{"compound": "Mo1 Te4 V1", "space_group": "P-6m2", "system": "uniaxial strain ∥ [1-100]: -3%", "method": "r2SCAN+rVV10", "highest spin moment of any atom [μ_B]": 1.223, "total energy per atom referenced to zero strain [meV/atom]": 7.588, "uniaxial stress (tension positive) [GPa]": -3.132}
{"compound": "Ca1 F6 Mn1", "space_group": "R-3", "system": "+1% biaxial strain parallel to (0001)", "method": "hybrid DFT (HSE06)", "highest spin moment of any atom [μ_B]": 2.645}
{"compound": "Br4 O4 Sc3 V1", "space_group": "Fmm2", "method": "HISS", "highest spin moment of any atom [μ_B]": 1.678}
{"compound": "Ba1 Ni2 O8 Sr5", "space_group": "C2", "method": "LDA+U", "highest spin moment of any atom [μ_B]": 1.437}